According to r2SCAN+rVV10, BTe (Fmm2) (remark: doubtful) has a hole mass (harmonic mean over directions) of 0.278 m_e.
According to RPA@r2SCAN, NiAs-type IrSb has a formation energy of -0.2 eV/atom.
According to DFT-HSE06, Ag2CdSiSeTe3 (Cm) (ordered P1 structure with 50% unlike-atom pairs) (remark: doubtful: the differences between the cells may be largely numerical noise or rounding) has a computed band gap of 1.1 eV.
According to DFT-r2SCAN, Hf4TlGaN2 (P-6m2) has a density of states within about 0.2 eV of the Fermi level of 0.288 states/eV per atom.
According to DFT-PBEsol, PtAg3Cu4 (Pmm2) has a density of 11.58 g/cm³, a mean distance to the nearest neighbour of 2.616 Å, a lattice constant a of 3.818 Å, a lattice constant b of 3.929 Å, a lattice constant c of 7.386 Å and a mean distance from the Pt site to its 12 nearest neighbours of 2.710 Å.
According to SevenNet-0 (machine-learned potential), BaCaSnO4 (Cmc21) has a lowest optical phonon at the zone centre (negative if imaginary) of -141.8 cm⁻¹.
At the MS-PBEl level, Co3PtNi2 (P3m1) shows a net magnetic moment of 1.2 μB/atom.
According to SCAN, Hf2Si (I4/mcm) has a density of states within about 0.2 eV of the Fermi level of 0.377 states/eV per atom.